compound & space group & theory & result \\
\hline
intermetallic SrPd$_{2}$Sn$_{3}$ & C2/m & r²SCAN & mean Bader basin volume (Sr) 19.9 Å³; mean Bader basin volume (Pd) 23.6 Å³; mean Bader basin volume (Sn) 24.7 Å³ \\
Ti$_{3}$IrTe$_{6}$ (titanium iridium telluride) & R$\bar{3}$ & r²SCAN & mean Bader basin volume (Ir) 20.0 Å³; mean Bader basin volume (Ti) 11.3 Å³; mean Bader basin volume (Te) 31.8 Å³ \\
NbGe & P213 & r²SCAN & mean Bader basin volume (Nb) 15.4 Å³; mean Bader basin volume (Ge) 18.5 Å³ \\
CaYAgTe3 & C2/m & r2SCAN+rVV10 & mean Bader basin volume (Ag) 23.2 Å³; mean Bader basin volume (Ca) 15.4 Å³; mean Bader basin volume (Y) 16.3 Å³; mean Bader basin volume (Te) 41.6 Å³ \\